DFT results

| Formula | Space group | System | Method | Result |
|---|---|---|---|---|
| Ti-Ru-Pd compound Ti4RuPd | No. 123 | - | MACE-MPA-0 (machine-learned potential) | bulk modulus K 168 GPa |
| CuS2C2O6F6 | No. 2 | uniaxial strain ∥ [010]: -1.5%, transverse dimensions constant | r2SCAN+D3(BJ) | average distance from each atom to its closest neighbor 1.426 Å; shortest bond length from S to its first coordination sphere 1.433 Å; longest S–X distance (X = first-shell neighbor) 1.460 Å |